Computed values

surface step ZrCl₄* + H* → ZrCl₃* + HCl* on the Al-terminated (110) surface of D0_23 ZrAl₃ / optB88-vdW//rev-vdW-DF2 (remark: the same calculation in rev-vdW-DF2 missed its lab check) / activation barrier from the separately adsorbed reactants: 2.55 eV
surface reaction CHCHO(ads) + O(ads) → CHCO(ads) + OH(ads) on Rh(100) / RPBE//rev-vdW-DF2 / activation barrier from the separately adsorbed reactants: 1.53 eV
surface reaction Ru(CO)₅(ads) + O(ads) → Ru(CO)₄(ads) + CO₂(ads) on Ru(0001) bearing 10.1 preadsorbed O per nm², periodic surface cell of 1.59 square nanometres / RPBE//rev-vdW-DF2 (remark: an adsorbed state may be short-lived; the path may rise further; only an estimate, as no saddle converged) / activation barrier from the separately adsorbed reactants: 2.04 eV
the reaction CH2CHCH(CH2)O* + O* → CH2CCH(CH2)O* + OH* on Ir(100) / rev-vdW-DF2 (remark: this method missed its lab check) / activation barrier from the separately adsorbed reactants: 1.15 eV